Compound; System; Theory; Remark; Result
Ru(0001) with a quarter monolayer of atomic oxygen adsorbed at hcp hollows in a (2×2) arrangement; "Br atom (bonded to 3 Ru of the surface; one of 2 alike) of reacted Br2 (split into 2 × Br (on Ru)), coverage 0.99 per nm²"; r²SCAN on r²SCAN+rVV10 geometries; other products may be lower; "Bader charge of Br (ground state) -0.30 e; Bader charge of Br (with the core hole, counting its charge) 0.07 e; adsorbate's gain of Bader electrons with the core hole (which overstates the charge transfer) 0.66; range of the initial-state Br 3d5/2 shifts over the like atoms (highest less lowest) 0.20 eV"
(2×2) phase of fcc-site O on Ir(111) at 1/4 ML coverage; Br atom (bonded to Br, and to Ir of the surface) of intact adsorbed Br2, coverage 0.98 per nm²; r²SCAN on r²SCAN+rVV10 geometries; at best metastable, as a reacted form is lower; "Bader charge of Br (ground state) 0.03 e; Bader charge of Br (with the core hole, counting its charge) 0.23 e; adsorbate's gain of Bader electrons with the core hole (which overstates the charge transfer) 0.93"
β-Si3N4 (0001) facet functionalized with NH2 at 6.0/nm² and NH at 6.0/nm²; "Br atom (bonded to Hf; accepting 2 H bonds from N; one of 4 alike) of intact adsorbed HfBr4, coverage 0.67 per nm²"; r²SCAN on r²SCAN+rVV10 geometries; -; "Bader charge of Br (ground state) -0.60 e; Bader charge of Br (with the core hole, counting its charge) 0.08 e; adsorbate's gain of Bader electrons with the core hole (which overstates the charge transfer) 0.12; range of the initial-state Br 3d5/2 shifts over the like atoms (highest less lowest) 0.35 eV"
a-Al2O3 functionalized with OH at 7.2 groups/nm²; "Br atom (bonded to Si; Br-Si 2.21 Å; one of 2 alike) of intact adsorbed SiBr4, coverage 0.90 per nm²"; r²SCAN on r²SCAN+rVV10 geometries; "one small patch, and a learned potential made the glass; the surface is metastable, as it has a lower form; at best metastable, as a reacted form is lower"; "Bader charge of Br (ground state) -0.64 e; Bader charge of Br (with the core hole, counting its charge) 0.07 e; adsorbate's gain of Bader electrons with the core hole (which overstates the charge transfer) 0.10; range of the initial-state Br 3d5/2 shifts over the like atoms (highest less lowest) 0.19 eV"